Calculated properties

* aqueous Si-O scission with HF2⁻ as the etching species (SiF3-OSi(OH)F2 cluster for SiO2), 3 further explicit waters, etchant at 1 mol/L, associative path: LC-ωPBE-D3(BJ)/SMD//B3LYP-D4 (remark: this method missed its lab check) ΔG‡ at 25 °C (maximum rise in G from the reactants or any prior minimum) 20.1 kJ mol⁻¹, decadic logarithm of the Eyring–Polanyi rate per bond in s⁻¹ at 25 °C with etchant at 1 mol dm⁻³ 9.3
* the gas-phase reaction Ga(NEt2) → Ga + NEt2: a collision-limit estimate on CCSD(T)//PBE0-D3(BJ) (remark: not checked against measurements) log10 of the upper-bound first-order rate constant (s⁻¹) in the high-pressure limit at 200 °C -16.9, log10 of the upper-bound first-order rate constant (s⁻¹) in the high-pressure limit at 300 °C -11.0, log10 of the upper-bound first-order rate constant (s⁻¹) in the high-pressure limit at 400 °C -6.9
* amorphous InGaZnO4, O atom (bonded to 1 In, 2 Ga and 1 Zn; 2.87 Å from the defect) at an O vacancy (charge 0; the missing O was bonded to 1 Ga and 3 Zn; nearest metals Ga at 1.5 Å, Zn at 1.5 Å, Zn at 2.6 Å, Zn at 2.7 Å and Ga at 3.6 Å): HSE06 on r²SCAN geometries (remark: such values missed their lab check; a learned potential made the glass) C_Q (e²qQ/h) of ¹⁷O 3.70 MHz
* the gas-phase dissociative electron attachment e⁻ + NHF → NF⁻ + H: ωB97M-V//ωB97X-D3(BJ) (remark: not checked against measurements) thermodynamic energy threshold E_thr at 0 K 2.93 eV
* amorphous multicomponent oxide with In, Ga and Zn cations in a mole ratio of 2:1:1, Zn atom (neighbours O at 1.96, 1.97, 2.01 and 2.05 Å; nearest metal Ga at 2.91 Å; 2.12 Å from the defect) at an O vacancy (charge +2; the missing O was bonded to 2 In and 2 Zn; nearest metals Zn at 1.8 Å, Zn at 2.1 Å, In at 2.3 Å, In at 2.7 Å and Ga at 3.3 Å): r²SCAN ΔSCF (remark: not checked against measurements; a learned potential made the glass; includes a lasting rearrangement of the glass; without the cell's charged background, about 0.2 eV higher per unit of positive charge) E_B(Zn 2p) − ⟨E_B(Zn 2p, defect-free film)⟩ 0.21 eV
* Cl-adsorbed GaAs(110) (θ = 3.0 Cl/nm², initially adsorbate-free surface), removal of one surface atom as GaCl(g), 1.35 nm² cell: rev-vdW-DF2//r²SCAN+rVV10 (remark: not checked against measurements; a rebuilt layer, which a real surface needn't reach; an upper bound) energy cost of removal at the easiest site found, with any ligands abstracted from the surface 2.29 eV
* Al3Sc (scandium trialuminide) (Pm-3m), Zn_Al: PBEsol (remark: not checked against measurements) formation energy relative to the most stable Zn site in the extreme Al-rich limit, where a native defect has zero formation energy 0.00 eV, formation energy relative to the most stable Zn site in the extreme Sc-rich limit, where a native defect has zero formation energy 0.00 eV, relative formation energy of Zn (most stable site = 0) at chemical potentials midway between the two limits 0.00 eV
* amorphous multicomponent oxide with In, Ga and Zn cations in a mole ratio of 3:1:2, O atom (bonded to 3 In and 1 Zn; 3.05 Å from the defect) at interstitial H (charge -1; as H on metal; nearest metals Zn at 1.7 Å, Zn at 1.7 Å, In at 3.0 Å, In at 3.2 Å and Ga at 3.3 Å): LAK on r²SCAN geometries (remark: such values missed their lab check; a learned potential made the glass; the structure isn't a minimum in HSE06; usually not the lowest form at this charge; includes a lasting rearrangement of the glass) C_Q (e²qQ/h) of ¹⁷O 1.46 MHz
* gas-phase bond fission of MgI(NH2) yielding Mg(NH2) + I: r²SCAN-D4//ωB97X-D3(BJ) (remark: not checked against measurements) bond dissociation energy (BDE) at 0 K 3.46 eV
* gaseous NH2F, name: fluoroamine: r²SCAN-D4//ωB97X-D3(BJ) (remark: not checked against measurements) adiabatic ionization energy (AIE) 10.14 eV, adiabatic EA (anion relaxes to weakly associated fragments) 1.37 eV, VDE of the anionic complex of weakly interacting fragments 3.63 eV
* 3-atom W cluster on a free-standing MoS2 monolayer with 1/16 of the top-layer S atoms removed, lowest flat-lying form: r²SCAN+rVV10 (remark: the flat form isn't level) d_min(W-W) in the cluster 2.36 Å, min. distance to a surface sulfur atom 2.34 Å, Bader charge transfer from the cluster to the support (positive when the cluster loses electrons) 1.26 e, net spin magnetization of the cluster by Hirshfeld partitioning 1.4 μ_B, cluster adhesion energy referenced to the unrelaxed gas-phase cluster in its supported shape (positive means bound) 7.46 eV
* surface reaction CH2C(CH2)CO_ads → CH2CCH2_ads + CO_ads over Ru(0001): harmonic transition-state theory on r²SCAN+rVV10//rev-vdW-DF2 (remark: the same calculation in rev-vdW-DF2 missed its lab check on barriers) log10 k_fwd (s⁻¹) at 200 °C 9.0, log10 k_fwd (s⁻¹) at 300 °C 9.8, log10 k_fwd (s⁻¹) at 400 °C 10.4, log10 of the reverse rate constant in s⁻¹ at 300 °C, per site at unit coverages 3.0
* Rh(cyclo[CCHCHCHCH]) adsorbed on Rh(111): rev-vdW-DF2 (remark: this method missed its lab check) formation energy referenced to solid Rh and gas-phase CH4 and H2 5.52 eV
* one Sr atom on free-standing monolayer 1T-SnS2 with two S vacancies, one in each face and as close as they can be, where it lands: r²SCAN+rVV10 net Bader charge of Sr 1.56 e, local magnetic moment on the Sr atom from Hirshfeld partitioning 0.00 μ_B, M_tot 0 μ_B, minimum Sr–S distance 2.75 Å
* gas-phase electron–CFCl2I collision process yielding the CFClI⁺ fragment ion, a neutral Cl atom and 2 free electrons: B2GP-PLYP-D3(BJ)//ωB97X-D3(BJ) (remark: this method's mean absolute error is over its lab check's limit) thermodynamic energy threshold E_thr at 0 K 10.91 eV
* Sc (single atom) / free-standing pristine 1L 1H-MoTe2, where it lands, in a periodic sheet of 63 atoms: r²SCAN+rVV10 HOMO level, with the atom-side vacuum level as zero -3.65 eV, E_LUMO vs. vacuum level on the side with the atom -3.47 eV